Calculated properties

## C<sub>12</sub>H<sub>12</sub>CdO<sub>6</sub> in C2/c, #15
r2SCAN+rVV10 results
energy of formation: -0.48 eV/atom

## MoPt6Ag in P4/mmm
r²SCAN results
energy of formation: -0.19 eV/atom